PBEsol gives Hf₃NbO₈ (hafnium niobium oxide) in Cmmm, orthorhombic (ε_[001] = -2%, uniaxial) an energy relative to the unstrained cell of 2.431 meV/atom and a uniaxial stress, positive in tension of -3.718 GPa.
rVV10 predicts that BTe₃O₃F₁₅ in P6₃/m, hexagonal (biaxially strained by -1.5% in the (0001) plane) has an energy relative to the unstrained cell of 1.150 meV/atom and a mean in-plane stress, positive in tension of -0.912 GPa.
LDA gives GaSCl in Amm2 (-0.75% biaxial strain in the (001) plane) (remark: doubtful: it relaxed to a cell whose proportions differ from the given one's by over 8%) an energy relative to the unstrained cell of 0.967 meV/atom and a mean in-plane stress, positive in tension of -0.680 GPa.
PET-OMat-S (machine-learned potential) predicts that the Co-Al compound Co₅Al in P6̄2m, hexagonal (biaxially strained by -1% in the (0001) plane) has an energy relative to the unstrained cell of 2.750 meV/atom and a mean in-plane stress, positive in tension of -3.971 GPa.